DFT results

With RPBE//rev-vdW-DF2, we obtain for H adlayer on the mixed Si/Ti-terminated Ti5Si3(0001) surface (1.44 nm² cell) (remark: not checked against measurements; lies above a mixture of thinner and denser layers in rev-vdW-DF2; its magnetic state may differ from rev-vdW-DF2's) a ΔE_f per adsorbate at 8.3 nm^-2 vs. H2(g), mean of -0.38 eV and a ΔE_f per adsorbate at 12.5 nm^-2 vs. H2(g), mean of -0.26 eV.